Within PBEsol, TiAlPt10P2 in I4/mmm is found to have a DOS within ~0.4 eV of EF of 0.435 states/eV per atom.
Within PBEsol, K2CoTe2 in Ibam (spins alternating (010) planes) is found to have a DOS within ~0.4 eV of EF of 0.756 states/eV per atom, a maximum local spin moment of 1.959 μB and a relative energy (reference: run with ferromagnetic initial moments) of -17.08 meV per Co atom.
Within PBEsol+SOC, LaSb2 in P4/nmm, no. 129 is found to have a DOS within ~0.4 eV of EF of 0.650 states/eV per atom.
Within PBEsol, LiPdSr2As2 in Pmmn, no. 59 is found to have a DOS within ~0.4 eV of EF of 0.348 states/eV per atom.
NiCoSi4 in Pmmn, no. 59 (+1.5% biaxial strain in the (100) plane) was studied in LAK, where its DOS within ~0.4 eV of EF equals 0.183 states/eV per atom.
Within GAM, HfZrTi2Te8 in P2/m (-2.25% uniaxial strain along [100], other dimensions held) is found to have a DOS within ~0.4 eV of EF of 0.457 states/eV per atom.
Within PBEsol, Cr2Ti2HfN5 in R-3m, no. 166 (remark: not the ground state) is found to have a DOS within ~0.4 eV of EF of 0.378 states/eV per atom, a spin polarization around the Fermi energy of -8.34 % and a maximum local spin moment of 1.870 μB.
Tl3Pu in Pm-3m, no. 221 was studied in HSE06, where its DOS within ~0.4 eV of EF equals 1.014 states/eV per atom and its maximum local spin moment equals 5.408 μB.
CoTaSe5 in Cmcm, no. 63 (+0.75% uniaxial strain along [100]) was studied in HISS, where its DOS within ~0.4 eV of EF equals 0.318 states/eV per atom.
Within r2SCAN, AlFe4Co8Si3 in Pm-3m, no. 221 is found to have a DOS within ~0.4 eV of EF of 0.234 states/eV per atom, a spin polarization around the Fermi energy of 38.13 % and a maximum local spin moment of 3.059 μB.
Within r2SCAN, V7PdGe4 in P-3m1, no. 164 (on the lattice of PdNi7Ge4) is found to have a DOS within ~0.4 eV of EF of 0.834 states/eV per atom.
Within PBEsol, SmLiS2 in R-3m, no. 166 is found to have a DOS within ~0.4 eV of EF of 1.851 states/eV per atom, a spin polarization around the Fermi energy of 99.56 % and a maximum local spin moment of 5.215 μB.
Within r2SCAN, TiHf2NbO8 in Cm (-2.4% uniaxial strain along [001]) (remark: doubtful: the average over energy may be far from the value at the Fermi level itself, and can even change the other way) is found to have a DOS within ~0.4 eV of EF of 0.513 states/eV per atom.
TaMoRh2 in P4/mmm was studied in r2SCAN, where its DOS within ~0.4 eV of EF equals 0.680 states/eV per atom.
Within PBEsol, RuTiZrBa3O9 in Amm2, no. 38 (on the lattice of Sr3ZrTiRuO9) is found to have a DOS within ~0.4 eV of EF of 0.270 states/eV per atom.
Within HSE06+D3(BJ), HfWS2Te2 in P-3m1, no. 164 (-0.5% biaxial strain in the (0001) plane) is found to have a DOS within ~0.4 eV of EF of 0.362 states/eV per atom.